Calculated properties

formula; system; functional; remark; result
monoclinic gallia; defect pair of calcium incorporated on the gallium sublattice and a gallium interstitial, charge +1, spin 1/2, on the Ga site with 6 O at a mean 2.00 Å, about C1 symmetry, nucleus: Ga with 4 O at 1.82 to 2.12 Å and 1 Ga at 2.47 Å, part of the defect and with the most spin; PBEsol on HSE06 geometries; this charge is never the stable one; "CQ(⁶⁹Ga) -20.6 MHz; atomic spin population (Voronoi partitioning) 0.218 electrons"
hexagonal gallium mononitride; defect pair of scandium incorporated on the gallium sublattice and a nitrogen interstitial, charge +2, spin 1/2, about Cs symmetry, nucleus: Ga with 4 N at 1.91 to 2.01 Å, 4.54 Å from the atom with the most spin, mean of 2 alike; PBEsol on HSE06 geometries; the sign means little, as η is near 1; CQ(⁶⁹Ga) 18.8 MHz